{"compound": "HfMoSi", "space_group": "Pnma", "method": "derived from the RPA on the volume (on r²SCAN's orbitals)", "density (RPA) [g/cm^3]": 10.24}
{"compound": "Fe6Ga2B", "space_group": "P-62m", "system": "(11-21) surface plane", "method": "r²SCAN", "surface formation energy [J/m²]": 2.05}